When Hg2W3MoSe6S2 [#164] (temperature: 600, bands: hse06, doping: 19) is calculated with Boltzmann transport in two models of scattering (r2SCAN's bands fitted to HSE06's, with spin-orbit coupling), the two-signed Seebeck coefficient at 600 K is 0.0 μV/K.
When Cu2CdWO6 [#61] is calculated with r2SCAN+U, the bulk modulus is 101 GPa.
We ran r²SCAN on the (110) surface of SiTe2O8 [P2/c] and found that its surface energy is 1.08 J/m².
We ran r²SCAN on MgZnNBr [#33] and found that its largest coupling of a longitudinal thickness vibration is 8.4 %, its largest longitudinal piezoelectric strain coefficient is 9.7 pC/N, its largest longitudinal piezoelectric stress coefficient is 0.67 C/m², its largest transverse coefficient e31,f of a clamped film is 0.20 C/m², its largest longitudinal piezoelectric voltage coefficient is 112.3 mV m/N and its largest harvesting figure e31,f²/ε is 0.5 GPa.
When Mg2FeNb2O8 [#15] is calculated with r2SCAN+U (remark: the magnetic order is undecided), the net magnetic moment is 0.31 μB per atom.
When SnBi3Sb6 [#160] (wavelength: 633, thickness: 10) is calculated with r2SCAN+rVV10, for the best-conducting or the mean polarisation (remark: above a zero of ε1 at 0.35 eV that is too damped to count), the energy of the lowest plasmon for the best-conducting or the mean polarisation is 14.82 eV.
When Te3Se3 [#146] is calculated with DD-r2SCANH with spin-orbit coupling, the excess of the least direct gap over the band gap by DD-r2SCANH is 0.22 eV.
When TiFeRuSi [#216] is calculated with r²SCAN, the formation energy is -0.71 eV per atom.
When BaCu2O4 [#12] (temperature: 300) is calculated with HSE, the lattice thermal conductivity in its best direction at 300 K by the Boltzmann equation in HSE06 is 23.71 W/(m K), the mean lattice thermal conductivity with one isotope of each element at 300 K by the Boltzmann equation in HSE06 is 9.33 W/(m K), the share of the heat-carrying phonons' scattering that is by four-phonon collisions at 300 K by the Boltzmann equation in HSE06 is 15.4 %, the free path beyond which half of the heat is carried at 300 K by the Boltzmann equation in HSE06 is 12.0 nm, the lattice thermal conductivity along a at 300 K by the Boltzmann equation in HSE06 is 1.49 W/(m K) and the lattice thermal conductivity along b at 300 K by the Boltzmann equation in HSE06 is 23.71 W/(m K).
We ran r²SCAN on Tl2BiInSe4 [#166] and found that its density is 7.58 g/cm³, its energy above competing phases is 22 meV/atom and its cohesive energy is 2.94 eV/atom.
When KAl3SnP4 [#156] is calculated with HSE, the computed band gap is 1.71 eV.
We ran r2SCAN+rVV10 on the (111) surface plane of TlCu3In6SiTe13 [#1] (remark: may be polar) and found that its surface energy is 0.44 J/m².
We ran r²SCAN on the (20-1) surface plane of Zn2Sn2AsP3 [#5] (remark: may be polar) and found that its surface energy is 0.94 J/m².
We ran r²SCAN on the (112) surface of BaPd3Sb4 [Cmcm] and found that its surface energy is 0.52 J/m².
When Tl2Sn2S3 [#15] (temperature: 300) is calculated with Boltzmann equation in r2SCAN+rVV10, the mean width of the phonons, as a share of their frequency, at 300 K by the Boltzmann equation in r2SCAN is 9.31 %.
We ran r²SCAN on RhPTe [#61] and found that its shear modulus is 86 GPa and its Young's modulus is 211 GPa.
We ran r2SCAN+U on LaNiO2(O2) [#2] and found that its net magnetic moment is 0.00 μB per atom.
We ran Boltzmann equation in r2SCAN on Al4Si3O12 [#98] and found that its share of the lattice thermal conductivity that is tunnelling between modes at 300 K by the Boltzmann equation in r2SCAN is 11.15 %, its ratio of the best direction's lattice thermal conductivity to the worst's at 300 K by the Boltzmann equation in r2SCAN is 1.28, its lattice thermal conductivity in r2SCAN at 300 K in the worst direction is 8.90 W/(m K), its mean width of the phonons, as a share of their frequency, at 300 K by the Boltzmann equation in r2SCAN is 1.21 % and its mean lattice thermal conductivity at 300 K by the Boltzmann equation in r2SCAN is 10.52 W/(m K).
When the (0001) surface of Zr2S [P63/mmc] is calculated with r²SCAN, the surface energy is 1.48 J/m².
We ran r2SCAN+rVV10 on CdAlSbSe [#31] and found that its net magnetic moment is 0.00 μB per atom.
We ran r²SCAN on MgNbN2 [#141] and found that its least plasma energy over polarisations is 2.59 eV, its ratio of the second-greatest to the greatest of the three principal plasma energies is 1, its share of sunlight that a flat surface absorbs is 47 %, its transmittance of daylight through a film 10 nm thick is 57 %, its plasmonic quality −ε1/ε2 at 633 nm is 0.00 and its reflectance at 633 nm is 52 %.
We ran r²SCAN on NaSr6Mg23 [#225] and found that its net magnetic moment is 0.00 μB per atom.
When Tl4Zr3Te8 [#213] is calculated with r2SCAN+rVV10, the shear modulus is 17 GPa and the Young's modulus is 42 GPa.
When the (510) surface of KNa2Pb3Mg3In3Se12 [Imma] is calculated with r²SCAN, the surface energy is 0.30 J/m².